* La2MnSnO6 (No. 12), -2% uniaxial strain along [100]: PBEsol volume 13.2 Å³/atom